First-principles data

ordered GaTeCl0.5Br0.5 (Cm), using the Al2Te2ClBr cell parameters; r2SCAN+rVV10+SOC; average electron effective mass 0.33 mₑ
CaMo2O4 (I4_1/amd); SCAN+rVV10; average electron effective mass 0.64 mₑ
SnMn3STe3 (P3m1); r2SCAN; average electron effective mass 1.53 mₑ
KSnAs (P6_3mc), using the KSnSb cell parameters; r2SCAN (remark: doubtful); average electron effective mass 0.25 mₑ
Rb3NbSe2Te2 (Fmm2); HSE06; average electron effective mass 0.95 mₑ
PdSiSe3 (C2/m); GLLB-SC; average electron effective mass 0.38 mₑ
carbon disulphide (Cmce), external pressure of 2 GPa; MS1 (remark: doubtful); average electron effective mass 0.84 mₑ
sodium tin trichloride (Cm); TASK; average electron effective mass 0.94 mₑ
BiAsSe2Te (R-3m); rev-vdW-DF2; average electron effective mass 0.10 mₑ
Ba2RuBiO6 (Fm-3m); r2SCAN (remark: not the ground state); average electron effective mass 1.72 mₑ
Ca2CdTe3 (Immm); WC; average electron effective mass 0.73 mₑ
Cs2PbF6 (Fm-3m); LDA; average electron effective mass 1.02 mₑ